Simulation summary

crystal & space group & system & theory & remark & result \\
\hline
monoclinic HfO$_2$ & P2$_1$/c & H-Ba pair (H$_{i}$–Ba$_{Hf}$), net spin moment: 1 μB for charge -2, 0 μB for charge -3 & HSE06 & one charge is never the lowest (negative U) & (2-/3-) level relative to the valence band maximum 2.49 eV; (2-/3-) level's depth below the conduction band minimum 3.23 eV \\
wurtzite AlN & - & Ga-C pair (Ga$_{Al}$–C$_{N}$), lowest-energy configuration for each charge state & HSE06 & not checked against measurements & (+/0) level relative to the valence band maximum 0.69 eV; pressure coefficient of ε(+1/0) − E$_V$ -4 meV/GPa; d[E$_C$ − ε(+1/0)]/dP 48 meV/GPa \\
alpha-Al$_2$O$_3$ & - & vacancy-Hf pair (V$_{O}$–Hf$_{Al}$), lowest-energy configuration for each charge state & HSE06 & the spin is unsure; not checked against measurements & (0/-) level relative to the valence band maximum 6.57 eV; pressure coefficient of ε(0/-1) − E$_V$ 14 meV/GPa; d[E$_C$ − ε(0/-1)]/dP 37 meV/GPa \\
hexagonal GaN & - & vacancy-Ca pair (V$_{Ga}$–Ca$_{Ga}$), spin state with total moment 1 μB for defect charge -1 and 2 μB for defect charge -2, metastable form of the defect at charge -1 & r2SCAN & may be a broken-symmetry spin state; one charge is never the lowest (negative U); the pair isn't bound at some charges; this method missed its lab check & (-/2-) level relative to the valence band maximum 1.10 eV; (-/2-) level's depth below the conduction band minimum 1.27 eV \\
Hf1 O4 Zr1 & P2$_1$ & Pd interstitial, chemically ordered alloy & HSE06 & a lower state may be missing; less sure for a partly filled d or f shell; the host's gap may be too narrow; the guest may have taken a host atom's site; this method missed its lab check & (0/2-) level relative to the valence band maximum 4.48 eV; (0/2-) level's depth below the conduction band minimum 1.25 eV \\
baddeleyite (ZrO$_2$) & - & Tc substituting for Zr, net spin moment: 2 μB for charge +1, 3 μB for charge 0 & DD-r2SCAN & - & (+/0) level relative to the valence band maximum 2.13 eV; (+/0) level's depth below the conduction band minimum 3.88 eV \\
O4 Si1 Zr1 & I4$_1$/amd & F substituting for O, spin state with total moment 1 μB for defect charge 0 and 0 μB for defect charge -1, metastable form of the defect at charge 0 & HSE06 & one charge is never the lowest (negative U) & (0/-) level relative to the valence band maximum 4.64 eV; (0/-) level's depth below the conduction band minimum 1.82 eV \\
β-Ga$_2$O$_3$ & C2/m & Se substituting for O, oxygen site having 4 gallium neighbours, mean distance 2.01 Å, excess of spin-up over spin-down worth 0 μB at charge +4 and 1 μB at charge +3, charge +3 relaxed to a metastable form & HSE06 & it has rearranged away from the named sites; one charge is never the lowest (negative U); an unsure charge correction & (4+/3+) level relative to the valence band maximum 2.29 eV; (4+/3+) level's depth below the conduction band minimum 1.91 eV \\
4H-SiC & - & Si vacancy next to vanadium substituting for Si, one Si(h) and one Si(k) site, total magnetic moment 0 μB in charge state +1 and 1 μB in charge state 0, metastable configuration for charge +1 & HSE06 & the same atoms are lower as another defect; the spin is unsure; may be a broken-symmetry spin state & (+/0) level relative to the valence band maximum 0.07 eV; (+/0) level's depth below the conduction band minimum 3.07 eV \\